formula & space group & theory & direction-averaged hole mass mh (harmonic mean) [m0] \\
\hline
monoclinic SnGeSi2O8 & C2, monoclinic & PBE+D3(BJ) & 2.769 \\